DFT results

Formula & Case & Functional & Remark & Result \\
\hline
reaction chd* → cyclo[CH2CHCHCHCHCH]* + H* on Ru(0001) precovered with 2.9 tmm per nm² & 1.02 nm² cell, chd: 1,3-cyclohexadiene, tmm: trimethylenemethane & optB88-vdW//rev-vdW-DF2 & the same calculation in rev-vdW-DF2 missed its lab check on clean surfaces' barriers & reaction barrier measured from the adsorbed reactant 1.41 eV; transition-state energy referenced to the vapor-phase reactant 0.87 eV \\
the reaction ZrBr2* → ZrBr* + Br* on Si-terminated ZrSi2(021) (axes c < a < b) & - & optB88-vdW//rev-vdW-DF2 & the same calculation in rev-vdW-DF2 missed its lab check & reaction barrier measured from the adsorbed reactant 0.74 eV \\
the reaction (CH3)2NNH2* → CH3N(CH2)NH2* + H* on Mo(110) precovered with 2.7 CH2CHCH2 per nm² & 1.12 nm² cell & optB88-vdW//rev-vdW-DF2 & the same calculation in rev-vdW-DF2 missed its lab check on clean surfaces' barriers & reaction barrier measured from the adsorbed reactant 0.49 eV; ΔE_TS relative to the clean surface (gas-phase reference for both) 0.63 eV \\
the reaction NiCp(NO)* → Ni(Cp)* + NO* on Al/Ni-terminated NiAl(110) precovered with 3.0 (Cp) per nm² & 1.64 nm² cell & RPBE//rev-vdW-DF2 & the reactant is unbound in this method, so this means little & reaction barrier measured from the adsorbed reactant 0.82 eV \\
reaction Rh(C2H4)(acac)* → Rh(acac)* + C2H4* on Rh(100) & acac: acetylacetonate & RPBE//rev-vdW-DF2 & - & reaction barrier measured from the adsorbed reactant 0.76 eV \\
Co(CH2CHCH2)(CO)3* → Co(CH2CHCH2)(CO)2* + CO* on Cl-precovered (6.4 nm⁻²) Co/Si-terminated CoSi(100) & surface cell area 1.56 nm² & rev-vdW-DF2 & this method missed its lab check on clean surfaces' barriers; the surface itself rearranges; the layer rearranges into a higher form than its reference, and a lower one may exist; the barrier may be too high, as the path starts above the reactants' lowest state; the saddle has no imaginary mode on a rigid slab & reaction barrier measured from the adsorbed reactant 1.05 eV \\
reaction Ni(CH3N(CH2)CH2CH(CH3)O)(dmap)* → Ni(dmap)* + CH3N(CH2)CH2CH(CH3)O* on Ni(111) & dmap: 1-dimethylamino-2-propoxide & r2SCAN+rVV10//rev-vdW-DF2 & the same calculation in rev-vdW-DF2 missed its lab check; its magnetic state may differ from rev-vdW-DF2's; the barrier may be too low, as DFT didn't follow the whole path & reaction barrier measured from the adsorbed reactant 0.66 eV \\
fragmentation of adsorbed SiH4 into adsorbed SiH3 and one hydrogen adatom on the Si-terminated (112) face of tetragonal WSi2 with silicon predeposited at an areal density of 7.2 atoms/nm² & surface cell area 1.24 nm² & rev-vdW-DF2 & this method missed its lab check on clean surfaces' barriers & reaction barrier measured from the adsorbed reactant 0.72 eV; transition-state energy referenced to the vapor-phase reactant 0.43 eV; ΔE_TS relative to the clean surface (gas-phase reference for both) 0.20 eV \\
surface reaction AlHF_ads → AlH_ads + F_ads on RuAl(110), Al/Ru termination & - & r2SCAN+rVV10//rev-vdW-DF2 & the same calculation in rev-vdW-DF2 missed its lab check; the slab's lower magnetic state isn't used; the top lies below the separated reactants or products & reaction barrier measured from the adsorbed reactant 1.43 eV \\
the reaction SiN(CH3)2* → N(CH3)2* + Si* on Ni/Si-terminated NiSi(010) (axes b < a < c) & - & r2SCAN+rVV10//rev-vdW-DF2 & the same calculation in rev-vdW-DF2 missed its lab check & reaction barrier measured from the adsorbed reactant 0.28 eV \\
reaction Ir(Me-amd)(CO)2* → Ir(CO)2* + Me-amd* on Ir(111) precovered with 11.2 Al per nm² & 1.61 nm² cell, Me-amd: N,N'-dimethylacetamidinate & r2SCAN+rVV10//rev-vdW-DF2 & the same calculation in rev-vdW-DF2 missed its lab check on clean surfaces' barriers; the surface itself rearranges; an adsorbed state may be short-lived; the search may have missed a lower arrangement of the layer & reaction barrier measured from the adsorbed reactant 0.14 eV \\
bond scission step MoN(PF3)3* → Mo(PF3)3* + N* on the Mo/N-terminated (001) facet of β-Mo2N & - & optB88-vdW//rev-vdW-DF2 & the same calculation in rev-vdW-DF2 missed its lab check; the program warned about an electronic state & reaction barrier measured from the adsorbed reactant 0.14 eV \\
dissociative step HfCl → Hf + Cl with all species adsorbed on Hf/N-terminated HfN(100) & - & r2SCAN+rVV10//rev-vdW-DF2 & the same calculation in rev-vdW-DF2 missed its lab check & reaction barrier measured from the adsorbed reactant 0.81 eV \\
reaction Ta(NH2)(Cp)* → TaCp(NH)* + H* on N-terminated ε-TaN(10-11) & - & r2SCAN+rVV10//rev-vdW-DF2 & the same calculation in rev-vdW-DF2 missed its lab check; the barrier may be too low, as DFT didn't follow the whole path & reaction barrier measured from the adsorbed reactant 0.50 eV \\
adsorbed CH2CCHN → adsorbed CH2CCN + adsorbed H on θ-CuAl2(101) with Al/Cu termination & - & r2SCAN+rVV10//rev-vdW-DF2 & the same calculation in rev-vdW-DF2 missed its lab check; the surface itself rearranges & reaction barrier measured from the adsorbed reactant 1.46 eV \\
reaction Sc(Me-amd)3* → Sc(Me-amd)2* + Me-amd* on Al/Sc-terminated Al3Sc(111) precovered with 2.0 Me-amd per nm² & 2.03 nm² cell, Me-amd: N,N'-dimethylacetamidinate & rev-vdW-DF2 & this method missed its lab check on clean surfaces' barriers; the layer rearranges into a higher form than its reference, and a lower one may exist & reaction barrier measured from the adsorbed reactant 1.00 eV \\
reaction SiH3CH3* → CH3* + SiH3* on Si-terminated IrSi(011) (axes b < a < c) precovered with 7.6 Si per nm² & surface cell area 1.57 nm² & optB88-vdW//rev-vdW-DF2 & the same calculation in rev-vdW-DF2 missed its lab check on clean surfaces' barriers; the surface itself rearranges & reaction barrier measured from the adsorbed reactant 1.60 eV; reverse activation barrier from the separately adsorbed products 2.45 eV; transition-state energy referenced to the vapor-phase reactant 1.15 eV \\
surface reaction SiClF2_ads → SiF2_ads + Cl_ads on Ti5Si3(0001), Si/Ti termination & - & RPBE//rev-vdW-DF2 & the program warned about an electronic state & reaction barrier measured from the adsorbed reactant 0.81 eV \\
the reaction Al(CH3CH(CH2)CH3)2(CH3O)* → Al(CH3CH(CH2)CH3)2* + CH3O* on Al-terminated D023-ZrAl3(110) & - & r2SCAN+rVV10//rev-vdW-DF2 & the same calculation in rev-vdW-DF2 missed its lab check & reaction barrier measured from the adsorbed reactant 0.83 eV; transition-state energy referenced to the vapor-phase reactant -1.58 eV \\
the reaction RhF6* → RhF5* + F* on Si-terminated MnP-type RhSi(011) (axes b < a < c) precovered with 7.6 Cl per nm² & 1.58 nm² cell & rev-vdW-DF2 & this method missed its lab check on clean surfaces' barriers; the layer rearranges into a higher form than its reference, and a lower one may exist; an adsorbed state may be short-lived; it may split as it lands & reaction barrier measured from the adsorbed reactant 0.24 eV \\
elementary step SiH3CH3* → SiH2CH3* + H* on the EtCp-precovered (3.4 per nm²) Si-terminated CoSi2(111) surface & surface cell area 1.49 nm² & r2SCAN+rVV10//rev-vdW-DF2 & the same calculation in rev-vdW-DF2 missed its lab check on clean surfaces' barriers; the layer has a lower arrangement that the search missed; the barrier may be too high, as the path starts above the reactants' lowest state & reaction barrier measured from the adsorbed reactant 1.43 eV; transition-state energy referenced to the vapor-phase reactant 1.11 eV \\
the reaction SiH2Cl2* → SiH2Cl* + Cl* on Si-terminated PtSi(011) (axes b < a < c) precovered with 5.1 F per nm² & 1.58 nm² cell & rev-vdW-DF2 & this method missed its lab check on clean surfaces' barriers & reaction barrier measured from the adsorbed reactant 1.78 eV; transition-state energy referenced to the vapor-phase reactant 1.43 eV \\
Br-loss step SiBr3* → SiBr2* + Br* on the ScSi(010) slab (Sc/Si-terminated, bulk cell edges c < a < b) & - & r2SCAN+rVV10//rev-vdW-DF2 & the same calculation in rev-vdW-DF2 missed its lab check; further bonds break past the saddle & reaction barrier measured from the adsorbed reactant 0.04 eV \\
the reaction cyclo[CCHCH(O)CHCH]* → cyclo[CCHCHCHCH]* + O* on Pt(111) & - & r2SCAN+rVV10//rev-vdW-DF2 & the same calculation in rev-vdW-DF2 missed its lab check & reaction barrier measured from the adsorbed reactant 1.13 eV \\
surface reaction Si3H8* → SiH3SiH2* + SiH3* over Si-terminated C54-phase TiSi2(111) pre-covered by 5.9 I atoms per square nanometre & surface cell area 1.36 nm² & r2SCAN+rVV10//rev-vdW-DF2 & the same calculation in rev-vdW-DF2 missed its lab check on clean surfaces' barriers; it may split as it lands; the layer has a lower arrangement that the search missed; the layer rearranges into a higher form than its reference, and a lower one may exist & reaction barrier measured from the adsorbed reactant 1.25 eV \\
HfSi(210) surface reaction SiBrCl2* → SiCl2* + Br* (Si-terminated slab, cell edges b < c < a) & - & RPBE//rev-vdW-DF2 & - & reaction barrier measured from the adsorbed reactant 0.05 eV \\
the reaction H2* → 2 H* on Al-terminated Al3Ti(110) precovered with 17.1 Al per nm² & 1.4 nm² cell & rev-vdW-DF2 & this method missed its lab check on clean surfaces' barriers; DFT didn't follow the whole path & reaction barrier measured from the adsorbed reactant 1.00 eV; reverse activation barrier from the separately adsorbed products 0.85 eV; transition-state energy referenced to the vapor-phase reactant 0.95 eV \\
the reaction cyclo[CH(SiCl2)CHCHCHCH]* → (Cp)* + SiCl2* on Si-terminated Mo5Si3(110) & - & r2SCAN+rVV10//rev-vdW-DF2 & the same calculation in rev-vdW-DF2 missed its lab check & reaction barrier measured from the adsorbed reactant 1.00 eV \\
the reaction SiHCl3* → SiCl3* + H* on Si-terminated TaSi2(10-12) precovered with 7.9 Si per nm² & 1.53 nm² cell & RPBE//rev-vdW-DF2 & the reactant is unbound in this method, so this means little & reaction barrier measured from the adsorbed reactant 1.01 eV \\
reaction SiH3CH3* → CH3* + SiH3* on Ru/Si-terminated CsCl-type RuSi(110) precovered with 13.4 O per nm² & surface cell area 0.97 nm² & rev-vdW-DF2 & this method missed its lab check on clean surfaces' barriers; the surface itself rearranges; the layer rearranges into a lower form than its reference; it may split as it lands; the layer has a lower arrangement that the search missed; counts from the reactant's rearranged layer; the top may be too high, as its layer is in a higher form than the reactant's; may include a further rebuilding of the surface & reaction barrier measured from the adsorbed reactant 3.84 eV \\
dissociation of adsorbed Al(C2H5)F2 into adsorbed AlF2 and C2H5 on the Al-terminated Ni2Al3(10-11) surface & - & rev-vdW-DF2 & this method missed its lab check & reaction barrier measured from the adsorbed reactant 0.53 eV; transition-state energy referenced to the vapor-phase reactant -1.83 eV \\
H loss from adsorbed CH4 to give CH3* and H* on the Al/Co termination of CoAl(110) after preadsorption of 6.6 Al(CH3)/nm² & surface cell area 0.91 nm² & optB88-vdW//rev-vdW-DF2 & the same calculation in rev-vdW-DF2 missed its lab check on clean surfaces' barriers; the barrier may be too high, as the path starts above the reactants' lowest state & reaction barrier measured from the adsorbed reactant 1.46 eV; transition-state energy referenced to the vapor-phase reactant 1.32 eV; ΔE_TS relative to the clean surface (gas-phase reference for both) 0.76 eV \\